GaInS<sub>5</sub>Zn<sub>3</sub> (space group #160) / r2SCAN+rVV10 / Debye-averaged speed of sound: 2.66 km/s / maximum speed of sound in any direction: 5.13 km/s / lowest elastic wave velocity along any direction: 2.16 km/s / acoustic impedance Z (polycrystal): 21.6 MRayl / minimum lattice thermal conductivity at room temperature (Cahill model): 0.67 W/mK
Cs2Bi2ZrO6 (space group R-3m) / r2SCAN, of the electrons alone, at long wavelengths / refr. index: 1.979 / Δn: 0.274
SrNbO2N (space group Ima2) / r2SCAN / ρ<sub>calc</sub>: 5.59 g cm⁻³ / E<sub>hull</sub> (compound itself excluded from the hull): -38 meV/atom / crystal binding energy relative to isolated atoms: 6.29 eV atom⁻¹
Bi<sub>4</sub>Cd<sub>3</sub>Li<sub>2</sub>Pb (space group #123) / r2SCAN / solar absorptance of a flat surface: 12 % / plasmonic figure of merit −ε′/ε″ at 633 nm: 2.20 / reflectance at 633 nm: 87 % / light transmittance τ<sub>v</sub> of a layer of thickness 10 nm under daylight illumination: 23 % / difference in reflectivity between polarization directions at a wavelength of 633 nm: 4 points / ratio of the second-largest to the largest principal plasma energy: 1
ZnCN<sub>2</sub> (zinc cyanamide) (space group #15) / r2SCAN+D4 / heat of formation: -0.13 eV atom⁻¹
Na<sub>2</sub>Te<sub>2</sub>Zn (space group #72) / r2SCAN+rVV10 / magnetization M: 0.00 μ_B/atom
Al<sub>2</sub>BaZn<sub>2</sub> (space group #139) / r2SCAN / width of the hyperbolic energy window: 0.00 eV / chroma C*: 4 / CIELAB L*: 80 / redness (a*): -3 / b* component in CIE L*a*b* color space: 3 / smallest eigenvalue of the plasma frequency tensor: 4.47 eV
CaS<sub>4</sub>Sc<sub>2</sub> (space group #62), temperature: 300 / Boltzmann equation in r2SCAN / average lattice thermal conductivity at room temperature from the Boltzmann transport equation with r2SCAN: 3.32 W/mK / minimum over directions of the r2SCAN lattice thermal conductivity (LTC) at room temperature: 2.04 W/mK / maximum-to-minimum directional phonon thermal conductivity ratio at room temperature from the r²SCAN functional: 2.6 / mean relative phonon linewidth at room temperature (r2SCAN): 1.6 % / wave-like tunneling fraction of the lattice thermal conductivity at room temperature from the Boltzmann transport equation with r2SCAN: 12 %
LaTiO<sub>2</sub>N (lanthanum titanium oxynitride) (space group #46) / HSE06 / volume per atom: 12.2 Å^3/atom
CuSb<sub>2</sub>Y (space group #129) / r2SCAN+rVV10 / ρ<sub>calc</sub>: 7.30 g cm⁻³ / E<sub>hull</sub> (compound itself excluded from the hull): -6 meV/atom / crystal binding energy relative to isolated atoms: 4.23 eV atom⁻¹ / total DOS at the Fermi energy: 0.30 per eV per atom
Lu<sub>2</sub>PdRu (space group #225) / a learned potential, which relaxed it where DFT didn't / MLIP-relaxed volume: 18.74 Å^3/atom / MLIP formation energy of the MLIP-relaxed structure: -0.749 eV atom⁻¹ / energy above hull (E<sub>hull</sub>) from relaxation with only a machine learning interatomic potential: 36 meV/atom
Cl<sub>2</sub>Se<sub>3</sub>Tl<sub>2</sub> (space group #5) / r2SCAN+rVV10 / volume per atom: 29.2 Å^3/atom
TlCuBe2Te4 (space group I-4) / r2SCAN / volume per atom: 26.6 Å^3/atom
H<sub>4</sub>HfTa (space group #141) / r2SCAN / magnetization M: 0.00 μ_B/atom
Po<sub>6</sub>Rb<sub>2</sub>Tl (space group #139) / r2SCAN+rVV10, for the best-conducting or the mean polarisation / lowest plasmon energy (best-conducting or mean polarization): 5.16 eV
RuBe (space group Pm-3m) / PBE / ρ<sub>calc</sub>: 8.47 g cm⁻³ / E<sub>hull</sub> (compound itself excluded from the hull): 81 meV/atom / crystal binding energy relative to isolated atoms: 5.40 eV atom⁻¹ / total DOS at the Fermi energy: 0.95 per eV per atom